Computed values

* second transition state in the aqueous cleavage of the Si-Si bond of SiH(OH)2-SiH3 (a cluster model of silicon) by F⁻, 3 further explicit waters, etchant at 1 mol/L, associative path; at this point: Si-Si breaks and H transfer: B3LYP-D4/C-PCM Si-Si bond distance (bond to the leaving group) 3.343 Å, magnitude of the imaginary wavenumber 89 cm-1
* oxidative addition reaction [Rh(cod)(acac)] + Si₂H₆ → [Rh(SiH₃)₂(cod)(acac)] in the gas phase, acac: acetylacetonate, cod: 1,5-cyclooctadiene: ωB97X-D3(BJ) silicon–silicon distance for the ruptured bond in the reaction product 2.94 Å, Mayer bond index of the former Si–Si bond in the product 0.15, Rh-Si distance (shorter new bond in the product) 2.30 Å, Rh-Si Mayer bond order (shorter new bond in the product) 0.89, Rh-Si distance (longer new bond in the product) 2.33 Å, Rh-Si Mayer bond order (longer new bond in the product) 0.90